Computed values

- niobium impurity at the (10$\bar{1}$3)[1$\bar{2}$10] symmetric tilt boundary in hexagonal close-packed ruthenium, most stable site, solute coverage of 1 atom per 0.67 nm²: r2SCAN r$_{min}$(Nb–Ru) measured from the solute 2.73 angstrom, net atomic charge of the Nb solute (Bader) 1.33 e, site volume of the Nb solute from Voronoi tessellation 15.2 Å³